Cs2PtICl3 (Amm2)
functional: r2SCAN+rVV10
chlorine 3p occupation number per atom: 5.5
occupied Cl 3p band center relative to the valence band maximum: -2.86 eV

CsBeScTe₃ (Cmcm, #63)
functional: r2SCAN+rVV10
cesium 5p occupation number per atom: 6.0
occupied Cs 5p band center relative to the valence band maximum: -8.94 eV
scandium 3d occupation number per atom: 1.7
occupied Sc 3d band center relative to the valence band maximum: -2.38 eV
tellurium 5s occupation number per atom: 1.7
occupied Te 5s band center relative to the valence band maximum: -10.88 eV

Rb₃Am(PO₄)₂ (P3̄m1, #164)
functional: r²SCAN
phosphorus 3p occupation number per atom: 1.1
occupied P 3p band center relative to the valence band maximum: -6.30 eV
oxygen 2p occupation number per atom: 5.0
occupied O 2p band center relative to the valence band maximum: -4.03 eV

K₂La₆OsI₁₂ (P2₁/c, #14)
functional: r2SCAN+rVV10
potassium 3p occupation number per atom: 6.0
occupied K 3p band center relative to the valence band maximum: -15.84 eV
lanthanum 5d occupation number per atom: 2.0
lanthanum 4f occupation number per atom: 0.2
occupied La 4f band center relative to the valence band maximum: -2.60 eV
osmium 5d occupation number per atom: 6.8